DFT results

When a periodic (100) heterostructure of rutile-structured TiO2 and SnO2 (stress-free P2 phase, 3/3 cation-plane repeat, a, b, c directions of ideal rutile) is calculated with PBEsol on r2SCAN+rVV10 geometries (remark: not checked against measurements), the average Born effective charge of Ti along the a axis is 4.68 e, the bb component of the Born effective charge tensor averaged over Ti sites is 5.95 e, the average dynamical effective charge of titanium in the c direction is 6.73 e, the average Born effective charge of Sn along the a axis is 5.11 e, the bb component of the Born effective charge tensor averaged over Sn sites is 4.35 e and the average dynamical effective charge of tin in the c direction is 4.40 e.